tetragonal Pb2F2ClBr (space group P4mm, no. 99)
functional: PET-MAD-S 1.6 (machine-learned potential)
compression modulus: 45 GPa

monoclinic MgGeO3 (magnesium metagermanate) (space group C2/m, no. 12)
functional: PBE
compression modulus: 115 GPa
experiment: MgGeO3 (ilmenite, R-3): bulk modulus 195 GPa (diamond-anvil powder XRD)

monoclinic Ga4Al4N7P (space group Cm, no. 8)
functional: MACE-MPA-0+D3(BJ) (machine-learned potential)
compression modulus: 145 GPa

trigonal MgCu7S6Se2 (space group P3m1, no. 156)
functional: PET-MAD-S 1.6 (machine-learned potential)
compression modulus: 83 GPa

rhombohedral In5Ga2P4As3 (space group R3m, no. 160)
functional: GFN1-xTB (tight binding)
compression modulus: 63 GPa

Ga3AlP3Sb (space group Amm2)
functional: LDA
compression modulus: 76 GPa

rhombohedral ZnSiSb2 (space group R3m, no. 160)
functional: PET-OMat-S (machine-learned potential)
compression modulus: 45 GPa

cubic TlPbI3 (thallium lead triiodide) (space group Pm-3m, no. 221), constrained to the CsPbI3 lattice
functional: PET-MAD-S 1.6 (machine-learned potential)
compression modulus: 14 GPa